MACE-MPA-0 (machine-learned potential) predicts that tetragonal Ge1 Mo1 Si1 (I4mm) (+1.5% uniaxial strain parallel to [001]) has an average volume per atom of 15 A^3/atom.
PBEsol predicts that Pd2AgRu (Fm-3m) (remark: doubtful: the cell is unstable against strain in DFT) has an elastic stiffness c11 of 151.6 GPa, an elastic stiffness c12 of 195.7 GPa and an elastic stiffness c44 of 102.5 GPa.
MACE-MPA-0 (machine-learned potential) predicts that orthorhombic Co3 Fe2 Pt1 (Cmmm) has a min. optical phonon freq. at Γ (imag. as negative) of -33.37 cm^-1.
PBEsol predicts that Al8NAs4Sb3 (P3m1) has a unit-cell parameter a of 4.035 Å, a unit-cell parameter c of 26.65 Å, a crystallographic density Dx of 3.954 g/cm^3 and a mean nearest-neighbour distance of 2.411 Å.